Simulation summary

According to r²SCAN+rVV10, the band of the O-H stretch of OH bonded to Ir and Si (one mode per cell) at the reacting site after the step O-H* + Ir(EtCp)(cod) → O-Ir(cod)* + EtCpH (cod = 1,5-cyclooctadiene) on α-cristobalite SiO2(101) with 4.9 single silanols per nm² (1.6 nm² cell) (remark: the product may have lower forms) has a d_avg of the bonds involved in the stretching mode of 0.966 Å and a longitudinal Cartesian force constant between the bonded atoms of 47.5 eV/Å².
According to GGA-PBEsol, the band of the O-C stretch of CH3 bonded to O (one mode per cell) at the reacting site before the step OMe* → O* + CH3* (earlier: OMe is adsorbed alone) on clean Ru(0001) surface (in-plane cell area of 1.0 nm²) has a d_avg of the bonds involved in the stretching mode of 1.430 Å.
At the rev-vdW-DF2 level, the band of the C-H stretch of CH bonded to two C and Ru (4 modes per cell) at the reacting site after the step N-H* + Ru(EtCp)(dmpd) → N-Ru(EtCp)* + Hdmpd (dmpd = 2,4-dimethylpentadienyl) on β-Si3N4(0001) (NH2: 6.0 nm⁻², NH: 6.0 nm⁻²) (in-plane cell area of 1.5 nm²) (remark: the product may have lower forms) shows a d_avg of the bonds involved in the stretching mode of 1.091 Å.
According to GGA-PBEsol, the band of the Mo-O stretch of O bonded to Mo (one mode per cell) at the reacting site after the step O-H* + MoO2Cl2 → O-MoO2Cl* + HCl on hydroxylated monoclinic ZrO2(001), with 7.5 bridging OH per nm² (1.1 nm² cell) (remark: the product may have lower forms) has a d_avg of the bonds involved in the stretching mode of 1.695 Å.
At the rev-vdW-DF2 level, the band of the Si-Si stretch of SiH3 bonded to Si (mixed with the motion of the slab's own bonds; one mode per cell) at the reacting site after the step SiH3Cl(g) → SiH3* + Cl* (at the two atoms of one dimer (bare Si and bare Si)) on Si(001)-(2×1) surface terminated with hydrogen except at the reaction site (in-plane cell area of 2.4 nm²) (remark: the product may have lower forms) shows a d_avg of the bonds involved in the stretching mode of 2.346 Å.
According to rev-vdW-DF2, the band of the symmetric C-H stretch of CH3 bonded to C (the higher in wavenumber of 2 such; one mode per cell) at the reacting site after the step ZnEt2 → ZnEt* + Et* on clean Rh(111) surface (in-plane cell area of 1.0 nm²) (remark: the product may have lower forms) has a d_avg of the bonds involved in the stretching mode of 1.105 Å.
At the GGA-PBEsol level, the band of the C-H stretch of CH3 bonded to C (the higher in wavenumber of 2 such; one mode per cell) at the reacting site before the step Et* + H* → C2H6 (earlier: C2H6 dissociates at a bond to H) on clean Mo(110) surface (in-plane cell area of 1.1 nm²) shows a d_avg of the bonds involved in the stretching mode of 1.101 Å.